First-principles data

compound; case; functional; remark; ΔE_elec of reaction [eV]; Gibbs free energy change at 200 °C for gaseous reactants and products each at 1 bar [eV]; Gibbs free energy change at 300 °C for gaseous reactants and products each at 1 bar [eV]; Gibbs free energy change at 400 °C for gaseous reactants and products each at 1 bar [eV]
reaction Ni(iPr-dad)2(g) + Al(C2H5)3(g) → NiAl(s) + 4 CH3CCH(g) + 3 C2H4(g) + 4 HCN(g) + 15/2 H2(g); iPr-dad: 1,4-diisopropyl-1,4-diazabutadiene; r²SCAN+rVV10//rev-vdW-DF2; this method missed its lab check, putting depositions too far uphill; 19.33; 5.13; 2.67; 0.21
RhH(PF3)4(g) + 1/4 CH3CH2OH(g) → Rh(s) + 4 PF3(g) + 1/2 CH4(g) + 1/4 H2O(g); -; r²SCAN+rVV10//rev-vdW-DF2; this method missed its lab check, putting depositions too far uphill; 2.32; -0.46; -1.00; -1.52
the reaction 5 MoO2Cl2(g) + 22 SiHCl3(g) → Mo5Si3(s) + 19 SiCl4(g) + H2(g) + 10 H2O(g); -; rev-vdW-DF2; this method missed its lab check, putting depositions too far uphill; -7.88; -6.36; -6.33; -6.29
reaction 3 MoO2Br2(g) + 10 SiCl4(g) + 20 H2(g) → Mo3Si(s) + 3 SiBr2(g) + 6 SiO(g) + 40 HCl(g); -; r²SCAN+rVV10//rev-vdW-DF2; this method missed its lab check, putting depositions too far uphill; 43.77; 30.72; 28.06; 25.43
reaction 2 Ni(CH2CHCH2)Cp(g) + SiHCl3(g) + 3/5 H2(g) → Ni2Si(s) + 16/5 CpH(g) + 3 HCl(g); -; rev-vdW-DF2; this method missed its lab check, putting depositions too far uphill; 0.18; -1.67; -2.02; -2.37
conversion of one RuO4(g) with 8 N2H4(g) to Ru(s), releasing 8 NHNH(g), 4 H2(g) and 4 H2O(g); -; r²SCAN+rVV10//rev-vdW-DF2; this method missed its lab check, putting depositions too far uphill; 5.05; -1.17; -2.15; -3.14
RuAl6(s) formation via Ru(CO)5(g) + 6 Al(C2H5)3(g) → RuAl6(s) + 9 C2H4(g) + 9 C2H6(g) + 5 CO(g); -; rev-vdW-DF2; this method missed its lab check, putting depositions too far uphill; 2.37; -7.85; -9.83; -11.76
reaction Ru(tmm)(CO)3(g) + 4 SiH2I2(g) → RuSi(s) + SiI4(g) + 2 C2H4(g) + 2 SiI2(g) + 3 CO(g) + 3 H2(g); tmm: trimethylenemethane; RPBE//rev-vdW-DF2; this method missed its lab check, putting depositions too far uphill; 3.52; -0.65; -1.46; -2.27